formula	symmetry	case	method	change in the relaxation volume on pairing [Å³]	largest displacement of a host atom [Å]	Bader charge of Ti [e]	shortest Ti-Cu distance [Å]	displacement of Ti off the lattice site [Å]	Bader charge of B [e]
Cu	Fm-3m	Ti-B pair (Ti on Cu's site and interstitial B), 108-site supercell, 4.09 Å apart, sharing 1 host neighbour, B beside 6 Cu	r2SCAN meta-GGA	0.3	0.21	1.38	2.54	0.03	-0.25